gamma-MoC [P-6m2, hexagonal], compare: mixture; RPBE against the same mixture; energy above the competing-phase mixture (RPBE): 4 meV atom⁻¹
NiIrZnGa [F-43m, cubic]; r²SCAN; maximum local moment m_max: 0.11 Bohr magnetons; saturation magnetization: 0.03 T; Fermi-level spin polarization magnitude: 6 %; FM stabilisation energy against the most favourable competing order: 0.0 meV per magnetic atom
RbK3Pt2C4 [P21/m]; r²SCAN+rVV10; magnetic moment per atom: 0.0 μB per atom
SrAlSiH [P-3m1]; r²SCANh; magnetic moment per atom: 0.0 μB per atom
Ru2Cl3F5 [C2, monoclinic]; r²SCAN+rVV10; magnetic moment per atom: 0.4 μB per atom
LuInF6 [Imma, orthorhombic]; r²SCAN; mean atomic volume: 23 A^3/atom
Mg3Ta6O11 [P-3m1, trigonal]; GGA-PBE; density: 9.17 g/cm^3; formation energy with respect to competing phases: 19 meV atom⁻¹; E_coh: 6.81 eV atom⁻¹
Li2NiCu2Zn [C2/m]; r²SCAN; ΔE_f: -0.1 eV atom⁻¹
Tl2TiO3 [P2_1/m, monoclinic]; GGA-PBE; ΔE_f: -1.9 eV atom⁻¹
ScCo3BeB [P6/mmm, hexagonal]; GGA-PBE; mean atomic volume: 11 A^3/atom
Mn2TlSbTe [Cmcm, orthorhombic]; r²SCAN; ΔE_f: -0.3 eV atom⁻¹
MnO2 [Cmcm, orthorhombic]; r²SCAN+U; density: 4.74 g/cm^3; formation energy with respect to competing phases: 220 meV atom⁻¹; vs experimental value: MnO2 (β, P42/mnm): density 5.03 g/cm³